formula  functional  remark  result
amorphous Si21In11Te68  r2SCAN+rVV10  a learned potential made the glass  density 4.869 g/cm³; Young's modulus 19.550 GPa; mean coordination 2.763; mean bond length 2.652 Å; formation energy -0.067 eV/atom
a-Sn23.5Zn11.9Zr1.9O62.7  r2SCAN+rVV10  a learned potential made the glass  density 6.169 g/cm³; Young's modulus 110.919 GPa; mean coordination of the cations 5.369; mean bond length 2.048 Å; formation energy -1.801 eV/atom
a-Si22.9Zr6.2Al5.1O65.8  r2SCAN+rVV10  a learned potential made the glass  density 2.787 g/cm³; Young's modulus 69.406 GPa; mean coordination of the cations 4.309; mean bond length 1.751 Å; formation energy -3.085 eV/atom
a-Si13.5Al13.2Hf10.9O49.9N12.5  r2SCAN+rVV10  a learned potential made the glass  density 4.98 g/cm³